Computed values

At the PBEsol + dilute-defect thermodynamics level, orthorhombic ReAl₆ [Cmcm, no. 63] (0.2 at% Al above stoichiometry) (remark: the same calculation in r2SCAN missed its lab check on diffusion in compounds) shows an effective activation energy at 300 °C of diffusion by the Al vacancy, formation plus migration (along a) of 2.19 eV and an effective activation energy at 300 °C of diffusion by the Al interstitial, formation plus migration (along a) of 1.75 eV.